Simulation summary

monoclinic HfO$_2$, Nb–F defect pair (Nb$_{\mathrm{Hf}}$–F$_{\mathrm{i}}$), charge -2, spin 1, about C1 symmetry, nucleus: Hf with 7 O at 2.01 to 2.27 Å, 3.37 Å from the atom with the most spin / HSE06 hybrid DFT / Voronoi atomic spin population ρ 0.006 electrons / integrated d spin density inside the atomic PAW sphere 0.005 electrons
4H-SiC, complex of antisite C on the Si sublattice and substitutional vanadium on the Si site, 4H polytype, charge 0, spin 1/2, on the quasi-cubic site of Si and the quasi-cubic site of Si, about C1 symmetry, nucleus: Si with 4 C at 1.87 to 1.89 Å, 3.06 Å from the atom with the most spin / PBEsol on HSE06 geometries / Voronoi atomic spin population ρ 0.012 electrons